Calculated properties

| compound | space group | case | theory | remark | substitution energy [eV] |
|---|---|---|---|---|---|
| Mo3ReS5Se3 | #6 | substitutional P on the Se site (site 2 of 3), 1 in 6 | PET-OMAD-S (machine-learned potential) | doubtful: it includes the strain energy of another functional's geometry | 0.23 |
| K$_2$Hg$_2$BiSb | P-6m2, #187 | Cd$_{Hg}$ (next to 3 Sb), 1 in 8 | DFT-PBE | doubtful: it includes the strain energy of another functional's geometry | -0.08 |
| Ge7Sn | P3m1 | P substituting for Ge (site 6 of 7), 1 in 28 | DFT-PBE | - | 0.40 |
| TaMo4 | I4/m | Zr substituting for Ta, 1 in 5 | MACE-MPA-0 (machine-learned potential) | - | 0.46 |
| Ba5Al5Pb | P-6m2 | Sr substituting for Ba (5-fold site), 1 in 15 | DFT-PBE | - | -0.05 |
| 4H-Ag | P63/mmc | Pd substituting for Ag (site 1 of 2), 1 in 36 | PET-OMat-S (machine-learned potential) | - | -0.24 |
| Mg$_4$SeTe$_3$ | P-4m2, #115 | As$_{Se}$, 1 in 4 | DFT (LDA) | doubtful: it includes the strain energy of another functional's geometry | 2.67 |
| Si2N2O | Cmc21 | C substituting for N, 1 in 16 | DFT-PBE | - | 3.46 |
| GeSi$_3$O$_8$ | C2, #5 | Sn$_{Si}$ (site 1 of 2), 1 in 6 | revTPSS | doubtful: it includes the strain energy of another functional's geometry | 4.57 |
| PtNiSi | Imm2, #44 | Pd$_{Ni}$, under +3% of biaxial strain in the (110) plane, 1 in 8 | DFT-PBEsol | - | -0.26 |
| Y$_2$Ni$_2$SiTe | R3m, #160 | La$_{Y}$ (site 1 of 2), 1 in 8 | revTPSS | doubtful: it includes the strain energy of another functional's geometry | 0.40 |
| CuPt-ordered InGaAs$_2$ | R3m, #160 | Cd$_{Ga}$, 1 in 7 | DFT-PBE | - | 0.81 |
| Y$_2$CdS$_4$ | I4$_1$/amd, #141 | Tl$_{Cd}$, 1 in 4 | AM05 | doubtful: it includes the strain energy of another functional's geometry | 1.02 |
| LiBGeO4 | I-4 | Hg substituting for Li, under -1.2% of biaxial strain in the (001) plane, 1 in 8 | DFT-r2SCAN | - | 6.82 |
| InGa$_3$As$_4$ | Cm, #8 | Si$_{As}$ (site 1 of 8), 1 in 24 | DFT-PBEsol | - | 1.25 |
| CoNiSi$_4$ | R-3m, #166 | Cu$_{Ni}$, 1 in 4 | optB88-vdW | doubtful: it includes the strain energy of another functional's geometry | 1.82 |